Crystal & System & Method & Remark & Isotropic ¹¹⁵In hyperfine coupling [MHz] & Principal ¹¹⁵In hyperfine value (smallest in size) [MHz] & Principal ¹¹⁵In hyperfine value (middle in size) [MHz] & Principal ¹¹⁵In hyperfine value (largest in size) [MHz] \\
\hline
a-InGaZnO4 at a low density of 5.53 g/cm³ & In atom (neighbours O at 2.07, 2.13, 2.13, 2.14 and 2.20 Å; nearest metal In at 3.21 Å; 2.72 Å from the defect) at an O vacancy holding one H (charge 0; as H on metal; the missing O was bonded to 4 In; nearest metals In at 2.1 Å, In at 2.2 Å, In at 2.6 Å, In at 2.7 Å and Ga at 3.6 Å) & r²SCAN & not checked against measurements; a learned potential made the glass; this method's Ga and In couplings were 30 to 70% too small in two measured radicals; the isotropic part lacks core polarization; this form is never the stable one in HSE06 & -16.2 & -15.8 & -16.2 & -16.6 \\